First-principles data

| Formula | Space group | System | Functional | Result |
|---|---|---|---|---|
| Ta₄Ni₃ | P6/mmm, hexagonal | - | DFT-r2SCAN | lattice constant a 4.863 Å; lattice constant c 4.974 Å; density 14.67 g/cm³; mean distance to the nearest neighbour 2.546 Å |
| TaNb₂PO₁₀ | Cm, monoclinic | at p = 8 GPa | DFT-PBEsol | lattice constant a 7.680 Å; lattice constant b 6.852 Å; lattice constant c 7.091 Å; density 5.889 g/cm³; mean distance to the nearest neighbour 1.766 Å; mean distance from the P site to its 6 nearest neighbours 1.798 Å |